DFT results

Compound & System & Functional & Remark & Reaction enthalpy at 298 K [eV] \\
\hline
reaction Ru(acac)2(CO)2(g) + 3/2 CH3OH(g) → Ru(s) + Hacac(g) + 3 CH3CHO(g) + 5/2 CO(g) & Hacac: acetylacetone (enol), acac: acetylacetonate & ωB97M(2) with measured sublimation enthalpies & the same calculation in ωB97M-V missed its lab check & 2.77 \\
reaction MoO2(acac)2(g) + 11 H2O2(g) → Mo(s) + 10 CO(g) + 18 H2O(g) & acac: acetylacetonate & ωB97M(2) with measured sublimation enthalpies & the same calculation in ωB97M-V missed its lab check & -27.96 \\
reaction Rh(C2H4)2Cp(g) + 1/2 H2(g) → Rh(s) + CpH(g) + 2 C2H4(g) & - & ωB97M-V with measured sublimation enthalpies & this method missed its lab check & -0.28 \\
reaction Mo(N(CH3)2)4(g) + 8 SiHCl3(g) → MoSi2(s) + 6 SiCl4(g) + 4 CH3NCH2(g) + 6 H2(g) & - & ωB97M-V with measured sublimation enthalpies and rev-vdW-DF2's formation energy of the solid & this method missed its lab check & 0.46 \\
reaction Ir(C2H4)2Cp(g) + 23/2 H2(g) → Ir(s) + 9 CH4(g) & - & CCSD(T) with measured sublimation enthalpies & - & -9.26 \\